formula, system, functional, remark, result
a 3-layer stack of WS2 in AbA BcB CaC stacking, "sites lettered from the bottom, anions in capitals", optB86b-vdW, not checked against measurements, vdW gap d_vdW between layers 1 and 2 from the bottom (atomic plane to atomic plane) 3.070 angstrom; vdW gap d_vdW between layers 2 and 3 from the bottom (atomic plane to atomic plane) 3.070 angstrom
3L-MoS2 in the AbA-BcB-AbA configuration, "atomic planes listed from the bottom, A/B/C for anions and a/b/c for cations", rev-vdW-DF2, not checked against measurements, vdW gap d_vdW between layers 1 and 2 from the bottom (atomic plane to atomic plane) 3.017 angstrom; vdW gap d_vdW between layers 2 and 3 from the bottom (atomic plane to atomic plane) 3.017 angstrom
4-layer stack of BN in Ab Ca Ac Ca stacking, "atomic planes listed from the bottom, A/B/C for anions and a/b/c for cations", rev-vdW-DF2, not checked against measurements, vdW gap d_vdW between layers 1 and 2 from the bottom (atomic plane to atomic plane) 3.269 angstrom; vdW gap d_vdW between layers 2 and 3 from the bottom (atomic plane to atomic plane) 3.272 angstrom; vdW gap d_vdW between layers 3 and 4 from the bottom (atomic plane to atomic plane) 3.285 angstrom
"WSe2 with 4 layers stacked AbA, CaC, AbA, BaB from the bottom up", "atomic planes listed from the bottom, A/B/C for anions and a/b/c for cations", DFT-LDA, not checked against measurements, vdW gap d_vdW between layers 1 and 2 from the bottom (atomic plane to atomic plane) 3.083 angstrom; vdW gap d_vdW between layers 2 and 3 from the bottom (atomic plane to atomic plane) 3.090 angstrom; vdW gap d_vdW between layers 3 and 4 from the bottom (atomic plane to atomic plane) 3.064 angstrom